{"formula": "amorphous In-Zn mixed oxide with a molar In-to-Zn ratio of 1:1", "case": "H atom (of a hydroxyl; nearest O at 0.969 and 2.36 Å; its O has In at 2.19 Å (which has 5 O), In at 2.48 Å (6 O), In at 2.56 Å (6 O)) at interstitial H (charge +1; as a hydroxyl; nearest metals Zn at 2.3 Å, Zn at 2.5 Å, In at 2.6 Å, Zn at 2.9 Å and In at 2.9 Å)", "xc": "LAK on r2SCAN geometries", "remark": "such values missed their lab check, which had only other elements; a learned potential made the glass", "quadrupole coupling C_Q of ²H [MHz]": 0.295, "field-gradient asymmetry η": 0.04}
{"formula": "the gas-phase dissociative electron attachment e⁻ + SiH3(NsBu2) → SiH3⁻ + NsBu2", "xc": "r2SCAN-D4//ωB97X-D3(BJ)", "remark": "not checked against measurements", "thermochemical threshold energy at 0 K [eV]": 2.04}
{"formula": "amorphous In-Ga mixed oxide with a molar In-to-Ga ratio of 3:1", "case": "O atom (bonded to 3 In and 1 Ga at 2.01 to 2.28 Å), pristine, quenched model 4", "xc": "r²SCAN", "remark": "such values missed their lab check; a learned potential made the glass", "quadrupole coupling C_Q of ¹⁷O [MHz]": 3.34, "field-gradient asymmetry η": 0.43}
{"formula": "clean Ir(111)", "case": "reaction SiMe3(NMe2) → C5H14NSi* + H* (by C-H scission; SiMe3(NMe2) = (dimethylamino)trimethylsilane), 1.02 nm² slab cell, gas phase at 10 Pa", "xc": "transition-state theory on optB88-vdW//r2SCAN+rVV10", "remark": "r2SCAN+rVV10 missed its lab check on sticking probabilities", "Arrhenius activation energy of the reaction from the adsorbed state (250 °C) [eV]": 0.49, "log10 of the rate constant of the reaction from the adsorbed state in s⁻¹ (250 °C)": 6.9, "log10 of the reverse rate constant in s⁻¹ (250 °C)": 4.4, "log10 of the reaction probability per collision (250 °C)": -1.4}
{"formula": "epsilon-hafnium dihydride", "case": "geometry optimized at the r²SCAN level", "xc": "LAK + Boltzmann transport with a constant mean free path", "remark": "not checked against measurements", "transverse orbital magnetoresistance Δρ/ρ (averaged over three axes, with field times mean free path at 100 T nm) [%]": 1.5, "transverse orbital magnetoresistance Δρ/ρ (averaged over three axes, with field times mean free path at 1000 T nm) [%]": 69, "longitudinal orbital magnetoresistance Δρ/ρ (averaged over three axes, with field times mean free path at 100 T nm) [%]": 0.76, "longitudinal orbital magnetoresistance Δρ/ρ (averaged over three axes, with field times mean free path at 1000 T nm) [%]": 23}
{"formula": "Cu atom inserted into amorphous Ta3N5", "case": "q = +1 e, Fermi level in mid-gap, arithmetic mean over the global-minimum sites of the cells", "xc": "HSE06 on r2SCAN geometries", "remark": "not checked against measurements; a learned potential made the glass", "solution energy (against a free Cu atom) [eV]": -3.75}
{"formula": "a single F adatom on monolayer WSe2", "xc": "r2SCAN+rVV10", "remark": "may depend on the cell and k-mesh", "distance to the nearest Se atom (at the easiest hop's saddle) [Å]": 2.49, "height above the clean surface's outermost atom (at the easiest hop's saddle) [Å]": 1.66, "Bader charge (at the easiest hop's saddle) [e]": -0.70, "magnitude of its Hirshfeld spin moment (at the easiest hop's saddle) [μB]": 0.06}
{"formula": "alpha-silicon nitride", "case": "Al in an interstitial position (Al_i), atoms exchanged with reservoirs of the pure elements", "xc": "rev-vdW-DF2 with HSE06 band edges", "remark": "a lower state may be missing; the guest may have taken a host atom's site; not checked against measurements", "formation energy with Fermi level in mid gap [eV]": 3.36, "most stable charge with Fermi level in mid gap [e]": 1}
{"formula": "HexSH adsorbed on bare Cu(111)", "case": "molecularly adsorbed at 0.67 per nm²", "xc": "rev-vdW-DF2", "shortest bond from adsorbate S to surface Cu [Å]": 2.35}
{"formula": "gaseous SiFCl2I", "case": "name: dichlorofluoroiodosilane", "xc": "ωB97X-D3(BJ)", "Hirshfeld charge on the Si atom [e]": 0.37, "Hirshfeld charge on the F atom [e]": -0.18, "Hirshfeld charge on each Cl atom [e]": -0.08, "Hirshfeld charge on the I atom [e]": -0.02}
{"formula": "freestanding (110)-oriented ZrO2 thin film 8 cation layers thick, cut from the ferroelectric orthorhombic Pca2_1 phase", "case": "polar c axis, coverage of 1 NH3 per 37 Å² on each face", "xc": "r2SCAN+rVV10", "remark": "not checked against measurements", "spacing between cation layers 1 and 2 (counted from the surface, mean of both faces) [Å]": 1.480, "spacing between cation layers 2 and 3 (counted from the surface, mean of both faces) [Å]": 2.118, "spacing between cation layers 3 and 4 (counted from the surface, mean of both faces) [Å]": 1.569, "spacing between cation layers 4 and 5 (counted from the surface, mean of both faces) [Å]": 2.074}
{"formula": "the reaction PH* → H* + P* on Al/Rh-terminated RhAl(110)", "xc": "RPBE//rev-vdW-DF2", "remark": "not checked against measurements", "reaction energy (each species adsorbed separately) [eV]": -0.12}